Crystal	Method	Result
(10-14) grain boundary in Ru with interstitial S at site 1 and substitutional S at the loose site	PET-MAD (a learned potential)	mean segregation energy ΔE_seg per point defect -1.09 eV; GB energy 0.293 J m-2; GB excess volume 0.977 Å
Co Σ17(410) grain boundary (structure II) co-doped with interstitial B (site 1) and interstitial S (site 2)	PET-OMATPES (a learned potential)	mean segregation energy ΔE_seg per point defect -1.42 eV; GB energy -0.0619 J m-2; GB excess volume 0.701 Å
Σ7 (123) CSL boundary in molybdenum with solute C in interstitial void 1	r²SCAN	mean segregation energy ΔE_seg per point defect -1.75 eV; GB energy 0.515 J m-2; GB excess volume 0.339 Å; GB resistance-area product (RA) 0.8913 fΩ m²
Σ = 5 (310) boundary in rhodium containing boron in interstitial void 1	r²SCAN	mean segregation energy ΔE_seg per point defect -1.14 eV; GB energy 0.688 J m-2; GB excess volume 0.504 Å
Σ13(510) Cu grain boundary with C at interstitial site 3 and C substituted at the loose site	PET-MAD (a learned potential)	mean segregation energy ΔE_seg per point defect -1.04 eV; GB energy -0.0968 J m-2; GB excess volume 0.845 Å
a Σ5(310) grain boundary in Cu, second form, with C in hole 2 and S for its tight atom	r²SCAN	mean segregation energy ΔE_seg per point defect -0.614 eV; GB energy 0.305 J m-2; GB excess volume 1.42 Å; GB resistance-area product (RA) 1.180 fΩ m²
a Σ13(510) grain boundary in Cu with S in hole 1 and its tight atom taken out, in a 2-fold cell	PET-MAD (a learned potential, grain ang: 15, relaxed ang: 11)	mean segregation energy ΔE_seg per point defect -0.775 eV; GB excess volume 0.456 Å
(10-11) grain boundary in Ru with interstitial C at site 3 and substitutional C at the tight site	LDA (VASP, on a learned potential's structure)	mean segregation energy ΔE_seg per point defect -0.849 eV; GB energy -1.45 J m-2
Ru(11-21) GB with O_i at site 1 and O_Ru at both the large-volume and small-volume sites	PET-MAD (a learned potential)	mean segregation energy ΔE_seg per point defect -0.941 eV; GB energy -1.47 J m-2; GB excess volume 1.37 Å
Cu Σ5(310) GB with two O interstitials (sites 1 and 2)	r²SCAN	mean segregation energy ΔE_seg per point defect -1.32 eV; GB energy -1.13 J m-2; GB excess volume 1.27 Å
a Σ3(111) grain boundary in Cu with its roomy atom taken out and its tight atom taken out, in a 3-fold cell	r2SCAN (our DFT code, relaxing)	mean segregation energy ΔE_seg per point defect -0.0226 eV; GB excess volume 0.996 Å; GB resistance-area product (RA) 0.368 fΩ m²
Ru (10-13) GB with C and O co-segregated to interstice 1 and the compressed substitutional site respectively	PET-MAD (a learned potential)	mean segregation energy ΔE_seg per point defect -0.726 eV; GB energy -0.421 J m-2; GB excess volume 0.903 Å
Ru (10-12) GB with C and S co-segregated to interstice 2 and the compressed substitutional site respectively	PET-MAD (a learned potential)	mean segregation energy ΔE_seg per point defect -0.664 eV; GB excess volume 0.960 Å
Σ7 (123) CSL boundary in molybdenum with solute O in interstitial void 3	PET-MAD (a learned potential)	mean segregation energy ΔE_seg per point defect -2.26 eV; GB energy -0.206 J m-2; GB excess volume 0.496 Å
Σ7 (123) CSL boundary in tungsten with solute S in interstitial void 1	PET-MAD (a learned potential, grain ang: 18, relaxed ang: 13)	mean segregation energy ΔE_seg per point defect -3.48 eV; GB excess volume 0.723 Å
a (20-23) grain boundary in Ru with its tight atom taken out	r2SCAN (VASP, on a learned potential's structure, coarse mesh)	mean segregation energy ΔE_seg per point defect -2.58 eV; GB energy 2.01 J m-2
Σ = 5 (310) boundary in tungsten containing oxygen in interstitial void 1	r2SCAN (our DFT code, relaxing)	mean segregation energy ΔE_seg per point defect -3.48 eV; GB energy -1.10 J m-2; GB excess volume 0.567 Å; GB resistance-area product (RA) 2.275 fΩ m²
Σ13(320) grain boundary in Cu with S in hole 1 and O for its roomy atom, in a 2-fold cell	r²SCAN	mean segregation energy ΔE_seg per point defect -0.661 eV; GB excess volume 0.925 Å; GB resistance-area product (RA) 0.6926 fΩ m²
Σ3(112) grain boundary of copper with solute Si in interstice 1	r2SCAN (our DFT code, relaxing)	mean segregation energy ΔE_seg per point defect 0.12 eV; GB energy 0.796 J m-2; GB excess volume 0.915 Å; GB resistance-area product (RA) 0.3362 fΩ m²
a (10-11) grain boundary in Ru with F in hole 1	PET-MAD (a learned potential)	mean segregation energy ΔE_seg per point defect -1.04 eV; GB energy -0.865 J m-2; GB excess volume 0.847 Å
Σ13(510) grain boundary in Mo with S for its roomy atom and its tight atom taken out, in a 2-fold cell	PET-MAD (a learned potential)	mean segregation energy ΔE_seg per point defect -0.939 eV; GB excess volume 0.582 Å
Σ5(210) Co GB co-doped with Si (interstitial position 1) and S (compact substitutional position) in a cell 2 times the base size	PET-OMATPES (a learned potential)	mean segregation energy ΔE_seg per point defect -1.15 eV; GB energy 0.178 J m-2; GB excess volume 0.973 Å
Σ5(210) grain boundary in Ir with P at interstitial site 1 (2-fold supercell)	PET-MAD (a learned potential)	mean segregation energy ΔE_seg per point defect -1.60 eV; GB energy 0.608 J m-2; GB excess volume 0.605 Å
Σ = 5 (310) boundary in copper containing nitrogen in interstitial void 1	r2SCAN (our DFT code, relaxing)	mean segregation energy ΔE_seg per point defect -0.5 eV; GB energy 0.565 J m-2; GB excess volume 0.466 Å; GB resistance-area product (RA) 0.7813 fΩ m²